Simulation summary

According to vdW-DF2, B4N3P (#8) (-0.5% (001) biaxial strain) has an energy relative to the unstrained cell of 0.834 meV/atom and a mean in-plane stress, positive in tension of -3.255 GPa.

According to optB86b-vdW, Nb5In (#189) has a density of states within about 0.2 eV of the Fermi level of 1.309 states/eV per atom.

At the evGW0@r²SCAN level, CdHgZn2S4 (Cm) (+1.5% uniaxial strain along [010]) shows a theoretical smallest direct gap of 2.219 eV.

According to rVV10, LaAuSTe (R-3m) has an elastic constant C33 of 43.24 GPa, an elastic constant C44 of 6.14 GPa and a Poisson's ratio (Hill average) of 0.398.